Si28B6P4O75 glass (a borophosphosilicate with Si, B and P in the atomic proportions 14:3:2), reaction Si-O + HCl → Si-Cl + H-O of one molecule with one Si-O bond, at one 1.61 Å bond picked for a low transition state, with the attacked Si bonded to 4 O, and the leaving O to 2 Si at an angle of 140° to the bond, with the molecule beside it, before it reacts by r2SCAN+rVV10 (remark: the glass is a bond-switching model) => Bader charge on Si at the site of attack 3.28 e, net Bader charge on the departing O -1.62 e, Bader effective charge of the Cl atom originating from the molecule -0.39 e, AIM charge on the hydrogen atom being transferred 0.38 e
a-SiOCN containing 11 at.% H (Si40O40N18C10H14 cell), reaction Si-N + CH3OH → Si-OCH3 + H-N of one molecule with one Si-N bond, at one 1.74 Å bond picked as typical, with the attacked Si bonded to 2 O and 2 N, and the leaving N to 3 Si at angles of 107° and 124° to the bond, before the molecule comes by r2SCAN+rVV10 (remark: the glass is a bond-switching model) => Bader charge on Si at the site of attack 3.18 e, net Bader charge on the departing N -2.32 e
amorphous SiC:H dielectric whose H atomic fraction is 42% (represented by Si40C44H60), reaction Si-H + H2S → Si-SH + H2 of one molecule with one Si-H bond, at one 1.49 Å bond picked for a low transition state, with the attacked Si bonded to 1 H and 3 C, and the leaving H to 1 Si, with the molecule beside it, before it reacts by r2SCAN+rVV10 (remark: the glass is a bond-switching model) => Bader charge on Si at the site of attack 2.72 e, net Bader charge on the departing H -0.67 e, Bader effective charge of the S atom originating from the molecule 0.06 e, AIM charge on the hydrogen atom being transferred -0.02 e
amorphous SiO2 structure of typical density obtained via bond-switching moves, reaction Si-O + HBr → Si-Br + H-O of one molecule with one Si-O bond, at one 1.6 Å bond picked as typical, with the attacked Si bonded to 4 O, and the leaving O to 2 Si at an angle of 155° to the bond, in the product by r2SCAN+rVV10 (remark: the glass is a bond-switching model; the attacked bond doesn't fully break) => Bader charge on Si at the site of attack 3.19 e, net Bader charge on the departing O -1.52 e, Bader effective charge of the Br atom originating from the molecule -0.69 e, AIM charge on the hydrogen atom being transferred 0.68 e
amorphous hydrogenated silicon with 10 at.% hydrogen content (simulated as H12Si108), reaction Si-Si + HBr → Si-Br + H-Si of one molecule with one Si-Si bond, at one 2.35 Å bond picked as typical, with the attacked Si bonded to 4 Si, and the leaving Si to 4 Si at angles of 98°, 100° and 102° to the bond, before the molecule comes by r2SCAN+rVV10 (remark: a learned potential made the glass) => Bader charge on Si at the site of attack 0.03 e, net Bader charge on the departing Si 0.05 e
amorphous SiO2 with one OH group per six Si atoms (Si36O75H6 model), reaction Si-OH + H2S → Si-SH + H2O of one molecule with one Si-OH bond, at one 1.62 Å bond picked for a low product, with the attacked Si bonded to 4 O, and the leaving O to 1 H and 1 Si at an angle of 118° to the bond, with the molecule beside it, before it reacts by r2SCAN+rVV10 (remark: the glass is a bond-switching model) => Bader charge on Si at the site of attack 3.25 e, net Bader charge on the departing O -1.49 e, Bader effective charge of the S atom originating from the molecule 0.03 e, AIM charge on the hydrogen atom being transferred 0.00 e
amorphous phase of Hf2Si2O5N2, reaction Si-N + HCl → Si-Cl + H-N of one molecule with one Si-N bond, at one 1.7 Å bond picked for a low transition state, with the attacked Si bonded to 3 O and 1 N, and the leaving N to 2 Si and 2 Hf at angles of 88°, 121° and 142° to the bond, with the molecule beside it, before it reacts by r2SCAN+rVV10 (remark: a learned potential made the glass) => Bader charge on Si at the site of attack 3.22 e, net Bader charge on the departing N -2.18 e, Bader effective charge of the Cl atom originating from the molecule -0.51 e, AIM charge on the hydrogen atom being transferred 0.45 e
porous OSG low-k dielectric (SiCOH) with Si:CH3 = 3:2 (represented by Si27C18O45H54), reaction Si-CH3 + CH3OH → Si-OCH3 + CH4 of one molecule with one Si-CH3 bond, at one 1.84 Å bond picked for a low transition state, with the attacked Si bonded to 3 O and 1 C, and the leaving C to 3 H and 1 Si at angles of 110°, 111° and 111° to the bond, in the product by r2SCAN+rVV10 (remark: the glass is a bond-switching model) => Bader charge on Si at the site of attack 3.26 e, Bader effective charge of the O atom originating from the molecule -1.40 e
amorphous phase of Si2N2O, reaction Si-N + HCl → Si-Cl + H-N of one molecule with one Si-N bond, at one 1.76 Å bond picked as typical, with the attacked Si bonded to 1 O and 3 N, and the leaving N to 3 Si at angles of 134° and 139° to the bond, with the molecule beside it, before it reacts by r2SCAN+rVV10 (remark: a learned potential made the glass) => Bader charge on Si at the site of attack 3.08 e, net Bader charge on the departing N -2.23 e, Bader effective charge of the Cl atom originating from the molecule -0.67 e, AIM charge on the hydrogen atom being transferred 0.56 e
a-SiOₓ (x = 1.75, Si40O70 model), reaction Si-Si + HCl → Si-Cl + H-Si of one molecule with one Si-Si bond, at one 2.3 Å bond picked for a low product, with the attacked Si bonded to 3 O and 1 Si, and the leaving Si to 3 O and 1 Si at angles of 110°, 110° and 111° to the bond, at the transition state by r2SCAN+rVV10 (remark: the glass is a bond-switching model; other bonds change too; the highest of 2 saddles) => Bader charge on Si at the site of attack 3.15 e, net Bader charge on the departing Si 3.12 e, Bader effective charge of the Cl atom originating from the molecule -0.70 e, AIM charge on the hydrogen atom being transferred -0.76 e
Si-rich a-SiN:H with 13 at.% H (Si52N56H16 model), reaction Si-H + HCl → Si-Cl + H2 of one molecule with one Si-H bond, at one 1.5 Å bond picked for a low transition state and for a low product, with the attacked Si bonded to 1 H, 2 N and 1 Si, and the leaving H to 1 Si, at the transition state by r2SCAN+rVV10 (remark: the glass is a bond-switching model) => Bader charge on Si at the site of attack 1.87 e, net Bader charge on the departing H -0.19 e, Bader effective charge of the Cl atom originating from the molecule -0.72 e, AIM charge on the hydrogen atom being transferred 0.16 e
hydrogenated amorphous silicon carbonitride (SiCN:H) with 21% H (modelled as Si46N32C26H28), reaction Si-H + H2 → Si-H + H2 of one molecule with one Si-H bond, at one 1.47 Å bond picked for a low transition state, with the attacked Si bonded to 1 H, 2 N and 1 C, and the leaving H to 1 Si, at the transition state by r2SCAN+rVV10 (remark: the glass is a bond-switching model; the highest of 2 saddles; the H passes by way of another atom) => Bader charge on Si at the site of attack 2.78 e, net Bader charge on the departing H -0.44 e, QTAIM charge of the molecule's attacking H atom -0.66 e, AIM charge on the hydrogen atom being transferred 0.31 e